| formula | symmetry | case | method | result |
|---|---|---|---|---|
| Hf2Y2O5S2 | No. 139 | mobile holes (h⁺) | HSE06+SOC | thermoelectric power (TEP) at room temperature with doping of 1e+18 per cubic centimetre 506 μV/K; thermoelectric power (TEP) at room temperature with doping of 1e+19 per cubic centimetre 310 μV/K; thermoelectric power (TEP) at room temperature with doping of 1e+20 per cubic centimetre 137 μV/K; thermoelectric power (TEP) at room temperature with doping of 1e+21 per cubic centimetre 26 μV/K |
| SnTa3S6 | P63/mcm | - | r²SCAN | d_NN(Ta–S) 2.47 Å; d_NN(Sn–S) 2.86 Å |
| AgZn2InS4 | I-42m | at 300 K | r²SCAN | lattice thermal conductivity 3.6 W/(m·K); lattice thermal conductivity without isotope scattering 3.6 W/(m·K); lattice thermal conductivity of a polycrystal with 100 nm grains 2.2 W/(m·K); lattice thermal diffusivity 2.1 mm²/s; isochoric volumetric heat capacity 1.73 MJ/(m³ K); anharmonic phonon linewidth as a percentage of phonon frequency (weighted by heat capacity) 1.4 |
| MgBeS2 | Cm | - | r²SCAN | highest longitudinal-optic (LO) polar mode frequency 601 1/cm |